Computed values

r2SCAN+SOC run on VRh2Ga (P4/mmm), Cu substituting for Rh, 1 in 16 finished: density of electronic states g(E) within roughly 0.4 eV on either side of the Fermi level = 0.614 states/eV per atom